With HSE, we obtain for an Ag$_2$CuMg(100) slab [I-4m2] (5.9 Å thick layer) an electron work function of 3.97 eV. With PET-OMAD-S (machine-learned potential), we obtain for Bi$_2$GaHf$_6$ [P-62m] a C$_{44}$ of 65.03 GPa, a VRH Poisson's ratio of 0.319, an isotropic aggregate V$_P$ of 3.549 km s⁻¹, an aggregate shear-wave velocity V$_S$ of 1.831 km s⁻¹ and a Θ$_D$ (elastic) of 219.7 K. With r²SCAN, we obtain for Pt-site Zn (Zn$_{Pt}$) in NiPtRhW [I-4m2] (site fraction 1/8) a substitution energy E$_{sub}$ of 0.91 eV. Calculations on a sheet of SbSeO [C2] (4 layers) with HSE06+D3(BJ) yield a calculated smallest direct gap of 1.876 eV. With HSE06@PBE, we obtain for the (11-20) surface of AgF2H [R-3m] (5.5 Å film) an EA of 3.46 eV. With r²SCAN, we obtain for a neutral H interstitial defect (H$_{i}$) in AgF$_6$KRu [P312] (27-site supercell) a calculated widest band gap in the vicinity of the Fermi level of 1.097 eV and a calculated gap between the highest occupied and lowest unoccupied levels of 0.037 eV. With HSE, we obtain for a neutral C antisite on the N site (C$_{N}$) (site 2 of 2) in C$_3$Ge$_2$N$_3$Zr$_8$ [P-3m1] (48-site supercell) a density of states within about 0.4 eV of the Fermi energy of 0.241 states/eV per atom. Calculations on As$_2$Fe$_3$P$_2$RuY$_2$ [C2] with PBEsol+DMFT yield a largest paramagnetic-state d-shell local moment at long times of 0.254 Bohr magnetons, a max. instantaneous d moment of 1.703 Bohr magnetons and a m*/m$_{band}$ of 1.272. With GGA-PBEsol, we obtain for CoFe$_4$IrSi$_2$ [P-4m2] a max. atomic spin moment m$_s$ of 2.692 Bohr magnetons. With WC, we obtain for the (11-20) surface of Zn2STe [R3m] (4.0 Å film) a calculated smallest direct gap of 2.927 eV. Calculations on BaCu$_2$O$_2$ [I4$_1$/amd] with r²SCAN+D4 yield a calculated widest band gap in the vicinity of the Fermi level of 1.583 eV and a calculated gap between the highest occupied and lowest unoccupied levels of 1.583 eV. Calculations on In substituting for Ti in BaTiO3 [Amm2] (1 in 8) with r²SCAN (remark: doubtful: the moment doesn't fit the electron count, so bands are partly filled on this k-mesh) yield a net μ$_{spin}$ per cell of 0.555 Bohr magnetons and a max. atomic spin moment m$_s$ of 0.036 Bohr magnetons.